{"compound": "La2Au2Si3", "space_group": "Cmcm", "method": "r2SCAN", "Re εr at 633 nm wavelength": 1.8, "imaginary permittivity ε″ at 633 nm": 25}